First-principles data

Q: What does ωB97M-V//ωB97X-D3(BJ) give for gaseous Cu(PH3) (name: (phosphine)copper)?
A: The cation relaxation energy (E_relaxed − E_neutral geometry) is -0.11 eV and the ΔE for relaxation of the anion from the neutral geometry to a weakly bound fragment complex is -0.51 eV.

Task: estimate the ωB97M-V//ωB97X-D3(BJ) result for gaseous CF3I (name: trifluoroiodomethane).
Answer: cation relaxation energy (E_relaxed − E_neutral geometry) -0.28 eV

Q: What does ωB97M-V//ωB97X-D3(BJ) give for gaseous TaCl2 (name: tantalum dichloride) (remark: a ground state's spin is unsure)?
A: The cation relaxation energy (E_relaxed − E_neutral geometry) is -0.45 eV and the E(anion, optimized) − E(anion, neutral geometry) is -0.02 eV.

Task: estimate the ωB97M-V//ωB97X-D3(BJ) result for gaseous CrCl (name: chromium monochloride).
Answer: cation relaxation energy (E_relaxed − E_neutral geometry) -0.09 eV

Q: What does ωB97M-V//ωB97X-D3(BJ) give for gaseous SiH2(PMe3) (name: dihydrido(trimethylphosphine)silicon)?
A: The cation relaxation energy (E_relaxed − E_neutral geometry) is -0.69 eV.

Task: estimate the ωB97M-V//ωB97X-D3(BJ) result for gaseous MoCl5(AsH3) (name: (arsine)pentachloromolybdenum).
Answer: cation ΔE_relax (neutral geometry → loosely bound fragments) -1.17 eV and E(anion, optimized) − E(anion, neutral geometry) -0.44 eV

Q: What does ωB97M-V//ωB97X-D3(BJ) give for gaseous RhF4 (name: rhodium tetrafluoride) (remark: a ground state's spin is unsure)?
A: The cation relaxation energy (E_relaxed − E_neutral geometry) is -0.75 eV.

Q: What does ωB97M-V//ωB97X-D3(BJ) give for gaseous SiF3(OAc) (name: (acetato)trifluorosilane)?
A: The cation relaxation energy (E_relaxed − E_neutral geometry) is -0.60 eV.

Q: What does ωB97M-V//ωB97X-D3(BJ) give for gaseous BEt3 (name: triethylborane)?
A: The cation relaxation energy (E_relaxed − E_neutral geometry) is -0.83 eV.

Q: What does ωB97M-V//ωB97X-D3(BJ) give for gaseous In(NH2)2 (name: diamidoindium)?
A: The cation relaxation energy (E_relaxed − E_neutral geometry) is -1.11 eV and the E(anion, optimized) − E(anion, neutral geometry) is -0.39 eV.

Q: What does ωB97M-V//ωB97X-D3(BJ) give for gaseous WCl5 (name: tungsten pentachloride)?
A: The cation relaxation energy (E_relaxed − E_neutral geometry) is -0.16 eV and the E(anion, optimized) − E(anion, neutral geometry) is -0.27 eV.

Task: estimate the ωB97M-V//ωB97X-D3(BJ) result for gaseous TaF3(OH) (name: trifluoro(hydroxo)tantalum).
Answer: cation relaxation energy (E_relaxed − E_neutral geometry) -1.46 eV and E(anion, optimized) − E(anion, neutral geometry) -0.80 eV